Simulation summary

Q: What does r2SCAN+D3(BJ) give for ordered SnS1.25Se0.75 (Cm) (Cm order with 50% unlike pairs) (remark: doubtful: it includes the strain energy of another functional's geometry)?
A: The ΔE relative to the Cm ordered structure (33% unlike pairs) is -4.953 meV atom⁻¹.